Calculated properties

Cs2Au3Tl in Pmma, no. 51
functional: r2SCAN
Fermi-level DOS projected onto Au 5d orbitals (per eV per Au atom): 0.010
Fermi-level DOS projected onto Tl 6s orbitals (per eV per Tl atom): 0.027
Fermi-level DOS projected onto Tl 6p orbitals (per eV per Tl atom): 0.16

Cs2K3TlI6 in C2/m, no. 12
functional: r2SCAN+rVV10
Cs 5p orbital occupancy per atom: 6.0
occupied Cs 5p band center relative to the valence band maximum: -7.20 eV
K 3p orbital occupancy per atom: 6.0
occupied K 3p band center relative to the valence band maximum: -12.59 eV
Tl 6s orbital occupancy per atom: 2.0
occupied Tl 6s band center relative to the valence band maximum: -3.72 eV

MgHf2C in R-3m
functional: r2SCAN
ε2^inter(0.5 eV): 19
ε2^inter(0.75 eV): 24
ε2^inter(1 eV): 47
ε2^inter(1.25 eV): 24
ε2^inter(1.5 eV): 19
ε2^inter(2 eV): 20

Ca2Mn2Zn15 in R-3m
functional: r2SCAN
modulus of the manganese nuclear quadrupole coupling e²Qq/h: 16.0 MHz
maximum manganese nuclear quadrupole resonance (NQR) frequency: 4.77 MHz